DFT results

triclinic ScSe2 [P-1, #2] | r2SCAN+rVV10 shifted to the HSE06 gap | zero-frequency electronic refractive index: 2.91 | ε_∞: 8.47 | index of refraction at 589 nm: 3.52 | birefringence in the long-wavelength limit: 0.764 | Δn at 589 nm: 1.491 | direct absorption onset at α = 1 μm⁻¹: 2.31 eV
hexagonal FrAcO2 [P63/mmc, #194] | r2SCAN shifted to the HSE06 gap | zero-frequency electronic refractive index: 1.95 | ε_∞: 3.79 | index of refraction at 589 nm: 1.99 | birefringence in the long-wavelength limit: 0.042 | Δn at 589 nm: 0.043 | Abbe value: 31
monoclinic BaYBO4 [P21/m, #11] | r2SCAN shifted to the HSE06 gap | zero-frequency electronic refractive index: 1.87 | ε_∞: 3.48 | index of refraction at 589 nm: 1.89 | birefringence in the long-wavelength limit: 0.029 | Δn at 589 nm: 0.029 | Abbe value: 54
rhombohedral SiAs (silicon arsenide) [R-3m, #166] | r2SCAN+rVV10 shifted to the HSE06 gap | zero-frequency electronic refractive index: 3.17 | ε_∞: 10.1 | index of refraction at 589 nm: 3.60 | birefringence in the long-wavelength limit: 0.243 | Δn at 589 nm: 0.187 | direct absorption onset at α = 1 μm⁻¹: 2.45 eV
orthorhombic Na3CuH4 [Pmn21, #31] | r2SCAN shifted to the HSE06 gap | zero-frequency electronic refractive index: 1.88 | ε_∞: 3.54 | index of refraction at 589 nm: 1.99 | birefringence in the long-wavelength limit: 0.023 | Δn at 589 nm: 0.033 | Abbe value: 11
trigonal Tl3Sc(AsO4)2 [P-3m1, #164] | r2SCAN shifted to the HSE06 gap | zero-frequency electronic refractive index: 2.04 | ε_∞: 4.18 | index of refraction at 589 nm: 2.11 | birefringence in the long-wavelength limit: 0.019 | Δn at 589 nm: 0.023 | Abbe value: 24
rhombohedral Li4Fe3GaO8 [R-3m, #166] | r2SCAN+U shifted to the HSE06 gap | zero-frequency electronic refractive index: 2.02 | ε_∞: 4.07 | index of refraction at 589 nm: 2.08 | birefringence in the long-wavelength limit: 0.142 | Δn at 589 nm: 0.169 | Abbe value: 20
monoclinic Rb2SrCaCl6 [P21/c, #14] | r2SCAN+rVV10 shifted to the HSE06 gap | zero-frequency electronic refractive index: 1.62 | ε_∞: 2.62 | index of refraction at 589 nm: 1.64 | birefringence in the long-wavelength limit: 0.002 | Δn at 589 nm: 0.002 | Abbe value: 48
BaCa2CdBr8 [P2/m] | r2SCAN+rVV10 shifted to the HSE06 gap | zero-frequency electronic refractive index: 1.81 | ε_∞: 3.29 | index of refraction at 589 nm: 1.85 | birefringence in the long-wavelength limit: 0.024 | Δn at 589 nm: 0.024 | Abbe value: 30
trigonal CsAu3Te2 [P-3m1, #164] | r2SCAN shifted to the HSE06 gap + SOC | zero-frequency electronic refractive index: 2.68 | ε_∞: 7.20 | index of refraction at 589 nm: 3.03 | birefringence in the long-wavelength limit: 0.038 | Δn at 589 nm: 0.062 | direct absorption onset at α = 1 μm⁻¹: 2.47 eV
KTe3O6F [R-3] | r2SCAN shifted to the HSE06 gap | zero-frequency electronic refractive index: 1.97 | ε_∞: 3.87 | index of refraction at 589 nm: 2.02 | birefringence in the long-wavelength limit: 0.167 | Δn at 589 nm: 0.189 | Abbe value: 24
triclinic C12H9Br2IN2Zn [P-1, #2] | r2SCAN+rVV10 shifted to the HSE06 gap | zero-frequency electronic refractive index: 1.98 | ε_∞: 3.92 | index of refraction at 589 nm: 2.16 | birefringence in the long-wavelength limit: 0.614 | Δn at 589 nm: 0.920 | direct absorption onset at α = 1 μm⁻¹: 2.68 eV